PH3 adsorbed on the amorphous Al2O3 surface carrying 7.2 OH per square nanometre, not dissociated, surface concentration 0.90E14 cm-2 | rev-vdW-DF2//r2SCAN+rVV10 (remark: not checked against measurements; one small patch, and a learned potential made the glass; the surface is metastable, as it has a lower form) | adsorption energy (negative if bound) -0.46 eV
a bilayer of H-WSTe (S-W-Te from the bottom) on MoSe2 in AbA AbA stacking, sites lettered from the bottom, anions in capitals, strained to a common lattice | rev-vdW-DF2 (remark: not checked against measurements; sensitive to the choice of valence shells) | energy relative to AbA BcB stacking 84.53 meV per unit cell | interlayer spacing between the facing atomic planes 3.691 Å
amorphous Ga2O3, O atom (neighbours Ga at 1.86 Å (which has 5 O), Ga at 1.89 Å (4 O), Ga at 1.89 Å (4 O)), non-defective cell, melt-quench realization 3, spectrum broadened by 1 eV, photon energies calibrated using the experimental ZnO peak | r2SCAN with a full core hole (remark: such values missed their lab check; a learned potential made the glass) | onset of the O K-edge absorption (where the cross-section reaches 0.25 Mb) 533.37 eV | centroid of the O K-edge absorption (over 528 to 548 eV) 538.83 eV | peak energy of the O K-edge absorption (1st of 2 peaks) 534.9 eV | peak energy of the O K-edge absorption (2nd of 2 peaks) 537.8 eV
single neon atom on a suspended graphene membrane with one six-membered ring removed and the 6 pore-rim atoms replaced by nitrogen, at the maximum of the minimum-energy path through the sheet | r2SCAN+rVV10 (remark: within the noise) | imaginary wavenumber along the path with the sheet held still 69 cm-1
half-Heusler MgNiBi | r2SCAN (VASP) (remark: not checked against measurements) | Fermi surface area summed over both spins 27.3 Å⁻² | mean Fermi velocity 7.37 ×10⁵ m/s | density of states at the Fermi level 0.475 states/(eV atom)
cubic germanium (Fd-3m), tellurium at a substitutional germanium site at the extrinsic stacking fault on the (111) plane, charge state 0 | HSE06 on r2SCAN geometries (remark: not checked against measurements; the cell has little or no gap; the reference site may not be converged; a lower structure may be missing) | segregation energy (on the site nearest the fault plane, negative if bound) -0.386 eV | segregation energy (on the lowest site near the fault, negative if bound) -0.390 eV
gaseous SiCp, name: (cyclopentadienyl)silicon | ωB97M-V//ωB97X-D3(BJ) (remark: not checked against measurements; a ground state's spin is unsure) | adiabatic electron affinity (the anion is rearranged) 0.67 eV | anion vertical detachment energy (the anion is rearranged) 1.45 eV
α-cristobalite SiO2(101) with 4.9 Q3 silanols (single Si-OH) per nm², reaction La-O-H* + Hf(NMe2)4 → La-O-Hf(NMe2)3* + HNMe2 (next cycle's ligand exchange; following O-H* + LaCp3 → O-La(C5H5)2* + CpH and then O-La(C5H5)2* + H2O → O-La(C5H5)(OH)* + CpH and then O-La(C5H5)(OH)* + H2O → O-La(OH)2* + CpH; the grafted La is bonded to two O and two OH of the surface), 1.63 nm² surface cell | r2SCAN+rVV10 | length of the new Hf-O bond in the product 1.88 Å
amorphous InGaZnO4, H atom (of a hydroxyl; nearest O at 0.983 and 1.80 Å; its O has Ga at 1.96 Å (which has 4 O), Zn at 2.03 Å (4 O), In at 2.48 Å (5 O)) at interstitial H (charge -1; as a hydroxyl; nearest metals Zn at 2.3 Å, Ga at 2.4 Å, Zn at 2.6 Å, Ga at 2.7 Å and Zn at 2.7 Å) | HSE06 on r2SCAN geometries (remark: such values missed their lab check, which had only other elements; a learned potential made the glass; the structure isn't a minimum in HSE06; it may ionize in a larger cell; metals trap two of the electrons, and in HSE06 such forms are almost never as stable as charge +1; includes a lasting rearrangement of the glass) | quadrupole coupling C_Q of ²H 0.235 MHz | field-gradient asymmetry η 0.02
wurtzite ZnO with Mg on 66.7% of the cation sites, (0001) film at -2% biaxial strain, one quasi-random Mg32Zn16O48 cell, uniform polarization reversal through the layered hexagonal structure | r2SCAN+rVV10 | volume per cation site (at the transition state) 20.28 Å³ | c/a ratio (at the transition state) 1.440 | calculated band gap (at the transition state) 3.32 eV
the reaction Sc(CH3)Cl2* → ScCl2* + CH3* on Al/Sc-terminated Al3Sc(111) | r2SCAN+rVV10//rev-vdW-DF2 (remark: the same calculation in rev-vdW-DF2 missed its lab check) | activation barrier from the adsorbed reactant 0.62 eV
Na-doped wurtzite ZnO with 4.17% cation substitution and compensating O vacancies on 2.08% of O sites, fully relaxed, single Zn46Na2O47 SQS, single domain | r2SCAN+rVV10 | clamped-ion piezoelectric constant e33 -0.60 C/m² | internal-strain part of the piezoelectric constant e33 1.92 C/m² | clamped-ion elastic constant C33 291 GPa
a-Al2O3/a-InGaZnO4 interface with a nearby oxygen vacancy, 1.4 Å from interface 2 in a-Al2O3, coordinated by 3 Al | r2SCAN (remark: one site in one model; one charge is only metastable; a nearby site is lower; a lower state of another sort isn't counted; not converged with the cell's size; a lower structure may be missing; the same calculation in HSE06 missed its lab check) | transition level above valence band of amorphous InGaZnO4 (+2/+1) 3.53 eV | transition level above valence band of amorphous InGaZnO4 (+2/0) 2.63 eV
orthorhombic Y3Ru (Pnma), at the r2SCAN equilibrium geometry, lattice constants ordered c < a < b | r2SCAN + spin-orbit coupling | mean Fermi velocity 2.42 ×10⁵ m/s
unsupported 8-cation-layer (001) slab cleaved from ferroelectric o-Hf0.5Zr0.5O2 (Pca21), spontaneous polarization along c, Hf and Zr on alternating atomic planes, 1 F⁻ per 26 Å² added at the positive surface with an equal number of O exchanged for F at the negative one | one-shot HSE06 on r2SCAN+rVV10 orbitals and geometries (remark: not checked against measurements) | surface energy (mean of both faces, relative to the crystal and free HF and H2O at 0 K) 1.00 J/m2 | energy relative to the bulk monoclinic (P21/c) phase and free HF and H2O at 0 K 274.0 meV per cation | energy of the crystal that it was cut from relative to the bulk monoclinic (P21/c) phase 66.7 meV per cation
interstitial B at the Σ5 (310)[001] symmetric tilt grain boundary in bcc Mo, 0 K tensile test normal to the GB at fixed cross section, one B solute per 0.31 nm² of GB, bicrystal model with 52 sites, 5.2 Å smallest width and 13 Å GB spacing, elongation relative to the clean bicrystal, tension positive | RPBE (remark: not fully relaxed) | normal stress (at 16.5% strain) 19.8 GPa | normal stress (at 18% strain) 18.1 GPa
amorphous HfO2 with 6.7 OH groups/nm², N atom (bonded to H, C and N) of intact adsorbed 1,2,4-triazole, surface coverage 0.84 nm⁻² | r2SCAN on r2SCAN+rVV10 geometries (remark: one small patch, and a learned potential made the glass) | Bader charge of N (ground state) -0.90 e | Bader charge of N (with the core hole, counting its charge) -1.05 e | adsorbate's gain of Bader electrons with the core hole (which overstates the charge transfer) 0.16
bond scission of adsorbed CHCHCCH that gives CHCCHC* and H* on ruthenium (10-15) | r2SCAN+rVV10//rev-vdW-DF2 (remark: the same calculation in rev-vdW-DF2 missed its lab check) | activation barrier from the adsorbed reactant 0.36 eV
the (213) twin boundary in MnP-type NiSi | PBEsol + Landauer transport (remark: the same calculation in r2SCAN missed its lab check on pure metals' clean boundaries) | specific resistance 2.38 fΩ m² | mean electron reflection probability 59.3 % | Landauer conductance per area 0.2494 ×10¹⁵ S/m²
a 2-atom Au cluster on a free monolayer of MoS2, with one top S in 16 missing, lowest form found, unreacted with the surface | rev-vdW-DF2 (remark: the same calculation in r2SCAN+rVV10 missed its lab check; each separated part has a vacancy of its own) | binding energy per atom against isolated adatoms (positive if bound) -0.25 eV | energy to detach one atom as an isolated adatom -0.50 eV
elementary step Mo(cyclo[CCHCHCHCHCH])(C6H6)* → Mo(C6H6)* + cyclo[CCHCHCHCHCH]* over Mo3Si(110) with Si termination | r2SCAN+rVV10//rev-vdW-DF2 (remark: this method puts whole depositions too far uphill) | reaction energy (each species adsorbed separately) -0.62 eV
single gas-phase pair of neutral S and Sc atoms, best candidate found for the electronic ground state | scalar-relativistic r2SCAN | highest occupied orbital energy (0.15 Å apart) -6.24 eV | highest occupied orbital energy (0.2 Å apart) -5.36 eV | highest occupied orbital energy (0.25 Å apart) -4.14 eV | highest occupied orbital energy (0.3 Å apart) -3.51 eV | highest occupied orbital energy (0.35 Å apart) -3.16 eV | highest occupied orbital energy (0.4 Å apart) -1.99 eV
gas-phase EI fragmentation IrF6 + e⁻ → [IrF5]⁺ + F + 2e⁻ | PBE0-D3(BJ)//ωB97X-D3(BJ) (remark: not checked against measurements) | thermochemical threshold energy at 0 K 15.02 eV
CHCHCHC + O → CCHCHC + OH reaction with all species adsorbed on Ir(111) | rev-vdW-DF2 (remark: not checked against measurements) | reaction energy (each species adsorbed separately) -0.02 eV
cyclic fragment cyclo[CH2CH2CH2CHCH] on Ru/Si-terminated RuSi(110) with CsCl-type structure | optB88-vdW//rev-vdW-DF2 (remark: the same calculation in rev-vdW-DF2 missed its lab check) | adsorption energy (negative if bound) -1.02 eV | formation energy (against CH4(g) and H2(g)) 3.78 eV
(CH3)3CNH2 adsorbed on Si-terminated t-WSi2(112) | detailed balance with unit sticking on optB88-vdW//rev-vdW-DF2 (remark: the same calculation in rev-vdW-DF2 missed its lab check on binding energies) | log10 of the desorption rate constant in s⁻¹ (200 °C) 2.9 | log10 of the desorption rate constant in s⁻¹ (300 °C) 5.4 | log10 of the desorption rate constant in s⁻¹ (400 °C) 7.1
amorphous silicon nitride with 20 at.% incorporated H (SiN:H, simulated as Si44N62H26), one triplet O2 molecule, energetically preferred site in one glass model, centered 2.2 Å from the nearest atom of the unperturbed network, closest approach O–H at 2.39 Å | rev-vdW-DF2 on r2SCAN+rVV10 geometries (remark: not checked against measurements; the glass is a bond-switching model; the search can miss sites where the gas takes an electron or reacts) | solution energy (from the free gas, negative if bound) 0.02 eV
H_i at the Si3N4/Al0.25Ga0.75N interface for both polarities of Al0.25Ga0.75N, in Al0.25Ga0.75N, 5.8 Å from interface 2 on its N face (000-1) facing Si3N4, relaxed with 1 N bond(s) at charge +1 and 3 Al bond(s) at charge -1 | HISS (remark: one site in one model; shallow levels aren't counted; its depth differs with its charge) | stable charge with the Fermi level at the VBM of Al0.25Ga0.75N 1 e | stable charge with the Fermi level at the CBM of Al0.25Ga0.75N -1 e
gaseous MoO2HCl, name: chlorohydridodioxomolybdenum | ωB97M-V//ωB97X-D3(BJ) | O 2p share of the orbital emptied by vertical ionization 97 % | root-mean-square radius of the orbital emptied by vertical ionization 1.6 Å
gaseous Ge(hmds)⁻, anion of: (bis(trimethylsilyl)amido)germanium | ωB97M-V//ωB97X-D3(BJ) | ground-state spin multiplicity 3
the gas-phase reaction SeH(vinyl) → Se + C2H4 | transition-state theory on CCSD(T)//PBE0-D3(BJ) (remark: not checked against measurements; the products need a change of spin) | log10 of the high-pressure rate constant in s⁻¹ (200 °C) -6.3 | log10 of the high-pressure rate constant in s⁻¹ (300 °C) -2.9 | log10 of the high-pressure rate constant in s⁻¹ (400 °C) -0.5
zinc-blende SiGe, defect pair of a P-for-Ge substitution and a missing Si atom, an ordered alloy, charge -1, spin 1, about C3v symmetry, nucleus: Ge with 4 Si at 2.40 to 2.42 Å, 4.12 Å from the atom with the most spin, mean of 6 alike | r2SCAN on HSE06 geometries (remark: the ground state is unsure) | net spin on the atom (in its Voronoi cell) 0.031 electrons